Calculated properties

Calculations on ordered CdSe$_{0.5}$Te$_{0.5}$ (space group C222) (P$\bar{4}$m2 configuration) with r2SCAN yield an energy relative to the C222 order of 5.221 meV/atom.